First-principles data

revPBE predicts that TiMoN2 (P-6m2, No. 187) has a DOS near EF (about ±0.2 eV) of 0.338 states/eV per atom and a ⟨vF⟩ of 2.083 10⁵ m/s.
PET-OMat-S+D3(BJ) (machine-learned potential) gives In3GaAl2P6 (P3m1, No. 156) (remark: without LO-TO splitting) a highest Γ-point phonon frequency of 451 1/cm.
PET-OMat-S (machine-learned potential) predicts that ordered W0.5Mo0.5Ru3 (P-6m2, No. 187) (+3% (0001) biaxial strain, out-of-plane dimension fixed) has a ΔE vs. the undeformed cell of 47.49 meV atom⁻¹ and an average in-plane stress (tensile positive) of 16.44 GPa.
r²SCAN predicts that 8H-zinc sulphide (P63mc, No. 186) has a computed bandgap energy of 2.74 eV. Measurements on it find a band gap of 3.83 eV (8H).